formula, symmetry, functional, result
monoclinic CaNiZn11 intermetallic, C2/m, r2SCAN, Ca 3d projected DOS at the Fermi level (states/eV per Ca atom) 0.81; Ni 3d projected DOS at the Fermi level (states/eV per Ni atom) 0.63; Zn 3d projected DOS at the Fermi level (states/eV per Zn atom) 0.009
orthorhombic manganese nickel phosphide MnNi2P, Pnma, r2SCAN, Mn 3d projected DOS at the Fermi level (states/eV per Mn atom) 0.28; Ni 3d projected DOS at the Fermi level (states/eV per Ni atom) 0.35; P 3p projected DOS at the Fermi level (states/eV per P atom) 0.22
Sc2PtAu, Amm2, r2SCAN, Sc 3d projected DOS at the Fermi level (states/eV per Sc atom) 0.77; Pt 5d projected DOS at the Fermi level (states/eV per Pt atom) 0.096; Au 5d projected DOS at the Fermi level (states/eV per Au atom) 0.040
orthorhombic InGa3 intermetallic, Cmcm, r2SCAN, In 5s projected DOS at the Fermi level (states/eV per In atom) 0.13; In 5p projected DOS at the Fermi level (states/eV per In atom) 0.23; Ga 4s projected DOS at the Fermi level (states/eV per Ga atom) 0.077; Ga 4p projected DOS at the Fermi level (states/eV per Ga atom) 0.25